Simulation summary

We ran GGA-PBEsol on orthorhombic Al₂Co₄MgMn (Pmmm) and found that its lowest optical phonon at the zone centre (negative if imaginary) is 115.5 cm⁻¹.

When orthorhombic O₂S (Aea2) is calculated with HSE06+D3, the calculated band gap is 4.54 eV.

We ran HSE06 on tetragonal BrCl₄Cs₂ITi (I4mm) and found that its calculated smallest direct gap is 2.488 eV.

We ran PET-OMat-S (machine-learned potential) on tetragonal GaHgZr₂ (P4/mmm) and found that its lowest optical phonon at the zone centre (negative if imaginary) is 74.98 cm⁻¹.